First-principles data

1. monoclinic BiSbTe₃ in P2/m, No. 10, interstitial platinum, atomically ordered alloy: DD-RSH-CAM distance from the Pt atom to its nearest neighbour, Sb (charge 0) 2.55 Å
2. zinc-blende InSb in F-43m, interstitial Pt: HSE06 (remark: this charge state isn't settled) distance from the Pt atom to its nearest neighbour, Sb (charge +1) 2.71 Å